RhAgSrH₆ (F4̄3m); optB88-vdW; ΔH_f -0.31 eV per atom
AuK₃CsCl₃ (Pm3̄m); PBEsol; min. optical phonon freq. at Γ (imag. as negative) 24.44 1/cm; one-third of the trace of the high-frequency dielectric tensor 2.739; static refractive index n(0) averaged over directions 1.655; birefringence (n_e − n_o) 0.000
NaBrF2 (P63/mmc); LDA; calculated bandgap 1.33 eV
ordered In₀.₇₅Al₀.₂₅Sb (Pmm2); HSE06; atomic volume 33.5 Å^3/atom
ordered Ge₀.₂₅Si₀.₇₅ (P3m1), -1.2% (0001) biaxial strain; r²SCAN; lattice constant a 3.819 angstrom; lattice parameter c 6.415 angstrom; D_calc 3.215 g cm⁻³; ⟨d_NN⟩ 2.353 angstrom; smallest first-neighbour distance of germanium 2.363 angstrom; longest center-to-vertex distance in the Ge coordination polyhedron 2.408 angstrom
Y6BiO12 (R-3), -2.4% uniaxial strain along [0001]; r2SCAN+SOC; electronic DOS in a window of about ±0.4 eV centered on the Fermi energy 0.571 states/eV per atom; E_strain 5.447 meV/atom; σ (uniaxial, tension positive) -5.248 GPa
ScBa₂O₃F (P4/nmm); HSE06; ΔH_f -3.38 eV per atom
Pt3Ag2Cu (P-3m1); HSE12s; min. optical phonon freq. at Γ (imag. as negative) 33.19 1/cm
Cd2InPN4 (Pmn21); PET-OMat-S (machine-learned potential) (remark: without LO-TO splitting); highest-frequency Γ mode without LO–TO splitting 861 1/cm
cadmium carbodiimide (R3̄m), -0.5% (0001) biaxial strain; r²SCAN; E_strain 0.275 meV/atom; mean in-plane normal stress in the tension-positive convention -0.678 GPa
Nb5Mo (Cmmm), -1.2% uniaxial strain along [010]; r²SCAN; longest center-to-vertex distance in the Mo coordination polyhedron 2.857 angstrom; average transverse strain 0.125 %
stannite Cu2CdSiTe4 (I-42m), +0.5% biaxial strain in the (001) plane; HSE06; lattice strain Δd/d_0 of the (001) planes -0.604 %
Al₂ZnNi₃ (P4/mmm); MACE-MPA-0 (machine-learned potential); min. optical phonon freq. at Γ (imag. as negative) 124.3 1/cm
AlNbO4 (C2/c); PBEsol; incompressibility 237 GPa
ordered Cd₀.₇₅Hg₀.₂₅Se₀.₅Te₀.₅ (P3m1); PBEsol; incompressibility 46 GPa
Mg4Zn2Te3S3 (P1); r2SCAN+D3(BJ)-ATM; calculated smallest valence-to-conduction band gap at the same k-point 2.455 eV
calcium dioxide (C2/c), +3% uniaxial strain parallel to [010]; PBEsol; atomic volume 12.3 Å^3/atom
Sn₃SeS (Cmcm); PBEsol; atomic volume 25.2 Å^3/atom
LaFBr2 (P63/mmc), -1.5% uniaxial strain along [11-20]; r2SCAN+D3(BJ); atomic volume 26.8 Å^3/atom
Pt₄VHf₃ (I4mm); PET-OMAD-S (machine-learned potential) (remark: doubtful: the cell and its end members may not have kept one structure); mixing enthalpy with respect to P4/nmm HfPt and P4/nmm VPt 33.89 meV/atom
ScZn3 (Fm-3m); HSE06; atomic volume 16.2 Å^3/atom
BiNbLi₂O₆ (R3̄); optPBE-vdW; ΔH_f -2.08 eV per atom
boron monoselenide (R3̄m); DD-r2SCANH; calculated bandgap 2.85 eV
MgIn2SeS2Te (P1); r²SCAN (remark: doubtful); orientationally averaged effective hole mass (harmonic average) 0.423 mₑ